DFT results

r2SCAN on HSE06 geometries gives cobalt on the titanium site in tetragonal strontium titanium oxide (charge -1, spin 2, about C1 symmetry, nucleus: O with 1 Co at 1.85 Å, 1 Ti at 2.05 Å and 3 Sr at 2.64 to 2.78 Å, 1.85 Å from the atom with the most spin) (remark: the ground state is unsure; some of the distortion may be the host's own; in a test radical the isotropic part was over 25% off the all-electron value) an isotropic hyperfine interaction with the oxygen-17 nucleus of -22.5 MHz and a ¹⁷O anisotropic HFCC A_aniso (A∥ = A_iso + 2A_aniso) of -1.38 MHz.

HSE predicts that N on O's site next to Sn on Hf's site in monoclinic HfO2 (P21/c) (charge 0, spin 1/2, on the O site with 3 Hf at a mean 2.08 Å, about C1 symmetry, nucleus: O with 4 Hf at 2.14 to 2.25 Å, 3.0 Å from the atom with the most spin) (remark: this charge is never the stable one) has an isotropic hyperfine interaction with the oxygen-17 nucleus of -4.37 MHz, a ¹⁷O anisotropic HFCC A_aniso (A∥ = A_iso + 2A_aniso) of -2.19 MHz, a CQ(¹⁷O) of -0.75 MHz, an asymmetry parameter η of 0.82, an atomic spin population (Voronoi partitioning) of 0.013 electrons and a Ns↑ − Ns↓ in the atom's PAW sphere of 0.001 electrons.

PBEsol on HSE06 geometries gives calcium on the gallium site next to titanium on the gallium site in β-gallia (No. 12) (charge +1, spin 1/2, on the Ga site with 6 O at a mean 2.00 Å and the Ga site with 6 O at a mean 2.00 Å, about C1 symmetry, nucleus: O with 3 Ga at 1.86 to 1.95 Å, 2.76 Å from the atom with the most spin) an isotropic hyperfine interaction with the oxygen-17 nucleus of -5.45 MHz, a ¹⁷O anisotropic HFCC A_aniso (A∥ = A_iso + 2A_aniso) of -11.3 MHz, a CQ(¹⁷O) of 5.86 MHz and an atomic spin population (Voronoi partitioning) of 0.070 electrons.

HSE gives the silicon vacancy in zirconium orthosilicate (No. 141) (charge 0, spin 1, about C1 symmetry, nucleus: O with 1 Si at 1.63 Å and 2 Zr at 2.16 to 2.24 Å, 3.32 Å from the atom with the most spin) (remark: a lower, rearranged state exists; the state is in doubt) an isotropic hyperfine interaction with the oxygen-17 nucleus of -1.52 MHz, a ¹⁷O anisotropic HFCC A_aniso (A∥ = A_iso + 2A_aniso) of -1.34 MHz, a CQ(¹⁷O) of -2.58 MHz, an asymmetry parameter η of 0.80, an atomic spin population (Voronoi partitioning) of 0.012 electrons and a l = 1 component of the spin population in the atom's PAW sphere of 0.011 electrons.

HSE gives hafnium on the silicon site next to sulfur on the oxygen site in quartz (silicon dioxide) (No. 154) (charge +3, spin 1/2, about C1 symmetry, nucleus: O with 2 Si at 1.62 to 1.63 Å, 2.78 Å from the atom with the most spin) an isotropic hyperfine interaction with the oxygen-17 nucleus of -18.4 MHz, a ¹⁷O anisotropic HFCC A_aniso (A∥ = A_iso + 2A_aniso) of -5.77 MHz, a CQ(¹⁷O) of -5.30 MHz, an asymmetry parameter η of 0.27, an atomic spin population (Voronoi partitioning) of 0.038 electrons and a Ns↑ − Ns↓ in the atom's PAW sphere of 0.002 electrons.

PBEsol on HSE06 geometries predicts that an iridium interstitial in alpha-aluminium oxide (No. 167) (charge +2, spin 1/2, about Ci symmetry, nucleus: O with 4 Al at 1.85 to 1.99 Å, 4.68 Å from the atom with the most spin, mean of 2 alike) has an isotropic hyperfine interaction with the oxygen-17 nucleus of -6.68 MHz, a ¹⁷O anisotropic HFCC A_aniso (A∥ = A_iso + 2A_aniso) of -1.12 MHz, a CQ(¹⁷O) of 2.14 MHz and an atomic spin population (Voronoi partitioning) of 0.007 electrons.

PBEsol on HSE06 geometries gives scandium on the zirconium site in monoclinic zirconium oxide (charge 0, spin 1/2, about C1 symmetry, nucleus: O with 2 Zr at 2.02 to 2.05 Å and 1 Sc at 2.15 Å, 2.74 Å from the atom with the most spin) (remark: a lower, rearranged state exists) an isotropic hyperfine interaction with the oxygen-17 nucleus of -3.16 MHz, a ¹⁷O anisotropic HFCC A_aniso (A∥ = A_iso + 2A_aniso) of -9.59 MHz, a CQ(¹⁷O) of 1.05 MHz and an atomic spin population (Voronoi partitioning) of 0.061 electrons.

r2SCAN on HSE06 geometries predicts that nickel on the lanthanum site in A-type lanthanum(III) oxide (charge -1, spin 1, about C3v symmetry, nucleus: O with 1 Ni at 2.00 Å and 3 La at 2.33 Å, 2.0 Å from the atom with the most spin) (remark: in a test radical the isotropic part was over 25% off the all-electron value) has an isotropic hyperfine interaction with the oxygen-17 nucleus of -20.1 MHz and a ¹⁷O anisotropic HFCC A_aniso (A∥ = A_iso + 2A_aniso) of -7.70 MHz.

PBEsol on HSE06 geometries gives fluorine on the oxygen site next to titanium on the magnesium site in rock salt magnesia (charge +1, spin 1, about C4v symmetry, nucleus: O with 5 Mg at 2.05 to 2.11 Å and 1 Ti at 2.16 Å, 2.16 Å from the atom with the most spin) an isotropic hyperfine interaction with the oxygen-17 nucleus of 2.29 MHz, a ¹⁷O anisotropic HFCC A_aniso (A∥ = A_iso + 2A_aniso) of 2.16 MHz, a CQ(¹⁷O) of -0.68 MHz and an atomic spin population (Voronoi partitioning) of 0.065 electrons.

HSE predicts that cadmium on the tin site in rutile stannic oxide (No. 136) (charge -1, spin 1/2, about C2h symmetry, nucleus: O with 2 Sn at 2.04 Å and 1 Cd at 2.15 Å, with the most spin, mean of 2 alike) has an isotropic hyperfine interaction with the oxygen-17 nucleus of -45.5 MHz, a ¹⁷O anisotropic HFCC A_aniso (A∥ = A_iso + 2A_aniso) of -42.6 MHz, a CQ(¹⁷O) of 8.43 MHz, an asymmetry parameter η of 0.37, an atomic spin population (Voronoi partitioning) of 0.263 electrons and a Ns↑ − Ns↓ in the atom's PAW sphere of 0.007 electrons.

PBEsol on HSE06 geometries predicts that silver on the zinc site next to a hydrogen interstitial in wurtzite zinc(II) oxide (No. 186) (charge +1, spin 1/2, about Cs symmetry, nucleus: O with 3 Zn at 2.01 Å and 1 Ag at 2.17 Å, 2.17 Å from the atom with the most spin) (remark: sensitive to the k-mesh) has an isotropic hyperfine interaction with the oxygen-17 nucleus of -38.1 MHz, a ¹⁷O anisotropic HFCC A_aniso (A∥ = A_iso + 2A_aniso) of -29.2 MHz, a CQ(¹⁷O) of -3.54 MHz and an atomic spin population (Voronoi partitioning) of 0.186 electrons.

DD-PBE0 on HSE06 geometries gives hafnium on the germanium site next to silicon on the germanium site in α-quartz germanium oxide (charge +1, spin 1/2, about C1 symmetry, nucleus: O with 1 Ge at 1.74 Å and 1 Hf at 1.91 Å, 3.1 Å from the atom with the most spin) (remark: HSE06, which gave the structure, may spread the hole too far) an isotropic hyperfine interaction with the oxygen-17 nucleus of -5.17 MHz, a ¹⁷O anisotropic HFCC A_aniso (A∥ = A_iso + 2A_aniso) of -6.27 MHz, a CQ(¹⁷O) of -4.59 MHz and an atomic spin population (Voronoi partitioning) of 0.036 electrons.

DD-PBE0 on HSE06 geometries gives La on Hf's site next to La on Zr's site in HfZrO4 (Pc) (polar orthorhombic phase, Hf and Zr in alternate (001) planes, charge -1, spin 1/2, about C1 symmetry, nucleus: O with 2 Hf at 2.14 to 2.21 Å, 1 O at 2.26 Å and 1 Zr at 2.26 Å, with the most spin) (remark: this charge is never the stable one; the defect's images may have set the spin's place) an isotropic hyperfine interaction with the oxygen-17 nucleus of -54.9 MHz, a ¹⁷O anisotropic HFCC A_aniso (A∥ = A_iso + 2A_aniso) of -86.3 MHz, a CQ(¹⁷O) of -8.14 MHz and an atomic spin population (Voronoi partitioning) of 0.540 electrons.

DD-PBE0 on HSE06 geometries predicts that nitrogen on the oxygen site next to nitrogen on the oxygen site in indium gallium zinc oxide (No. 10) (Ga and Zn ordered in rows, charge +2, spin 1, on the O site with 2 Ga and 2 Zn at a mean 1.99 Å and the O site with 3 In and 1 Zn at a mean 2.12 Å, about C1 symmetry, nucleus: O with 2 Ga at 1.85 to 2.13 Å and 2 Zn at 2.03 to 2.04 Å, 4.04 Å from the atom with the most spin) (remark: the ground state is unsure) has an isotropic hyperfine interaction with the oxygen-17 nucleus of -3.52 MHz, a ¹⁷O anisotropic HFCC A_aniso (A∥ = A_iso + 2A_aniso) of -0.91 MHz, a CQ(¹⁷O) of -2.78 MHz and an atomic spin population (Voronoi partitioning) of 0.013 electrons.

r2SCAN on HSE06 geometries predicts that lanthanum on the hafnium site next to a hydrogen interstitial in zircon-type hafnium orthosilicate (charge +1, spin 1/2, about C1 symmetry, nucleus: O with 1 Si at 1.65 Å and 1 Hf at 2.08 Å, with the most spin) (remark: the defect's images may have set the spin's place; in a test radical the isotropic part was over 25% off the all-electron value) has an isotropic hyperfine interaction with the oxygen-17 nucleus of -81.3 MHz and a ¹⁷O anisotropic HFCC A_aniso (A∥ = A_iso + 2A_aniso) of -80.8 MHz.

DD-PBE0 on HSE06 geometries predicts that Pt on Ti's site in rutile TiO2 (P42/mnm) (charge -1, spin 1/2, about D2h symmetry, nucleus: O with 3 Ti at 1.95 Å, 4.55 Å from the atom with the most spin, mean of 2 alike) has an isotropic hyperfine interaction with the oxygen-17 nucleus of -1.38 MHz, a ¹⁷O anisotropic HFCC A_aniso (A∥ = A_iso + 2A_aniso) of -1.17 MHz, a CQ(¹⁷O) of 1.28 MHz and an atomic spin population (Voronoi partitioning) of 0.007 electrons.